Simulation summary

Ba2Fe4S3Se3 (Amm2) by PBEsol (remark: doubtful) -> lattice parameter a 5.228 Å, b-axis lattice constant 8.771 Å, c 10.63 Å, crystallographic density Dx 5.660 g/cm3, mean nearest-neighbour distance 2.361 Å, min. S–1NN distance 2.147 Å
Ge9Si (R3m), -1.5% biaxial strain in the (10-10) plane by PBE -> lattice parameter a 4.055 Å, c 48.78 Å, crystallographic density Dx 4.945 g/cm3, mean nearest-neighbour distance 2.447 Å, min. Ge–1NN distance 2.400 Å, distance from germanium to the furthest atom in its first coordination sphere 2.477 Å